First-principles data

At the r2SCAN meta-GGA level, SnSrSe₂ (space group Cm) shows a hole mass (harmonic mean over directions) of 0.161 m_e.
At the PET-MAD-S 1.6+D3(BJ) (machine-learned potential) level, PdRb₂F₃Br (space group Amm2) shows a bulk modulus of 28 GPa.
According to vdW-DF3-opt1, CdNa₂GeS₄ (space group I4̄2m) has a hole mass (harmonic mean over directions) of 1.107 m_e.
According to PBEsol+U, TiRaO₃ (space group Pm3̄m) has a mean electronic relative permittivity of 6.237, a long-wavelength refractive index (mean over directions) of 2.497 and a birefringence (extraordinary less ordinary index) of 0.000.
As measured, SrF2 (Fm-3m) has a longitudinal speed of sound of 5.228 km/s (260 K, Hill average of single-crystal elastic constants), a transverse speed of sound of 2.857 km/s (fluorite, 298 K, Hill average of single-crystal constants, ultrasonic pulse) and a Debye temperature of 382 K (fluorite, low-temperature limit). According to PET-OMAD-S (machine-learned potential), cubic SrF2 (space group Fm-3m) (started as fluorite) has a longitudinal speed of sound in a polycrystal of 5.267 km/s, a transverse speed of sound in a polycrystal of 2.848 km/s and an elastic Debye temperature of 376.3 K.
According to HSE06 hybrid DFT, LiIrS2 (space group P63/mmc) has a calculated band gap of 1.96 eV.
At the r2SCAN meta-GGA level, Cs3La3Te5S (space group Cm) shows a static dielectric constant of 12.0.
At the GGA-PBEsol level, TaGa₂SbO₈ (space group Cmmm) shows a transverse speed of sound in a polycrystal of 3.722 km/s and an elastic Debye temperature of 557.8 K.
According to GGA-PBEsol, K2AgAs (space group Cmcm) (remark: doubtful) has a mean electronic relative permittivity of 7.189 and a long-wavelength refractive index (mean over directions) of 2.681.
At the HSE06 hybrid DFT level, Al₃VZr₂ (space group R3̄m) (uniaxially strained by +1.2% along [0001]) shows a calculated band gap of 0.00 eV.
At the PET-MAD-S 1.6 (machine-learned potential) level, RhYC₂ (space group Amm2) (uniaxial [010] strain of +2%, laterally clamped) (remark: without LO-TO splitting) shows a highest zone-center phonon frequency of 1406 cm-1.
In the lab, unstrained Si (Fd-3m) shows a thermal conductivity of 150 W/(m K) (bulk). According to GGA-PBEsol, Si (space group C2/m) (uniaxially strained by +2% along [100]) has a lowest optical phonon at the zone centre (negative if imaginary) of 72.66 cm⁻¹, a mean lattice thermal conductivity at 300 K of 48.01 W/(m K) and a mean lattice thermal conductivity at 300 K with a single isotope of each element of 49.49 W/(m K).
According to BEEF-vdW, Sc2InAlN4 (space group C2/m) (-0.8% uniaxial strain along [100]) has a volume of 11.2 Å³/atom.
At the rVV10 level, BiSc₃Se₄Cl₄ (space group Cm) shows a bulk modulus of 27 GPa.
At the PET-MAD-S 1.6 (machine-learned potential) level, ordered LaZn₀.₅Cd₀.₅ (space group Pmm2) shows a bulk modulus of 35 GPa.
According to HSEsol, Sr4IrAu (space group P4/mmm) has a calculated band gap of 0.00 eV.
According to r2SCAN meta-GGA, ordered Cd₀.₇₅Zn₀.₂₅S₀.₇₅Te₀.₂₅ (space group P3m1) ((0001)-plane biaxial strain: +1.5%) has a lattice constant a of 4.240 Å, a lattice constant c of 13.66 Å, a density of 4.890 g/cm³, a mean distance to the nearest neighbour of 2.517 Å, a shortest distance from Zn to its first shell of neighbours of 2.327 Å and a longest distance from Zn to its first shell of neighbours of 2.520 Å.
At the GGA-PBEsol level, BeCsP (space group P4/nmm) shows a calculated band gap of 0.65 eV.
At the DFT-LDA level, Ba2OPo (space group P4/nmm) shows a formation energy of -2.41 eV/atom.
According to PBEsol+DMFT, ZrCo3Al2 (space group P4/mmm) has a largest lasting moment of a d shell in the paramagnet of 0.169 μB, a largest instantaneous moment of a d shell of 1.402 μB and a mass enhancement of the quasiparticles of 1.356.
At the SevenNet-l3i5 (machine-learned potential) level, Nb5Mo3 (space group P4/mmm) shows a lowest optical phonon at the zone centre (negative if imaginary) of 48.19 cm⁻¹.
At the GGA-PBEsol level, Zn₂Ni₃Fe₃C₂ (space group Fmmm) shows a formation energy of -0.07 eV/atom.
According to TASK, Ca₂SrP₂ (space group P3̄m1) has a mean electron effective mass of 0.84 m_e.
According to WC, half-Heusler TiPtGe (space group F-43m) (+1% uniaxial strain along [001]) (remark: without LO-TO splitting) has a highest zone-center phonon frequency of 241 cm-1.